SnZrSe4 (space group C2/m), sheet, number of layers: 2 / LDA / calculated Eg: 0.0 eV
Hg2CdSeTe2 (space group Cmc2_1) / vdW-DF2 / calculated Eg: 0.0 eV
Cd5STe4 (space group I-4m2), (100) surface, 9.0 Å thin film / HLE16 / calculated Eg: 2.1 eV
Mg2Hg2Te3Se (space group Pm) / r2SCAN / calculated Eg: 0.8 eV
NbVO5 (space group P21/m), (010) surface, 5.5 Å film / HISS / calculated Eg: 4.6 eV
InGaBi2, (110) film, about 13 Å thick (on the ordered crystal's own axes), with Sb for the outermost Bi / WC / calculated Eg: 0.0 eV
AuSr2N (space group R3m), (11-20) surface, 5.7 Å thin film / optB88-vdW / calculated Eg: 0.0 eV
SnCa2Te3 (space group P-3m1), (11-20) surface, 4.5 Å thin film / GW (G0W0 from r²SCAN) / calculated Eg: 3.9 eV